Simulation summary

| crystal | system | method | remark | adsorption energy for molecular (undissociated) adsorption, negative if favourable [eV] |
|---|---|---|---|---|
| amorphous SiO2 surface bearing 4.1 OH groups per nm² | HfI4 adsorbed on a full inhibitor layer of (dimethylamino)trimethylsilane (bound by SiMe3(NMe2) + H* → SiC3H9* + C2H7N; 2.8 per nm²), 1.45 nm² cell | rev-vdW-DF2//r²SCAN+rVV10 | not checked against measurements; one patch of a glass that a learned potential made; the slab has a lower form | -0.37 |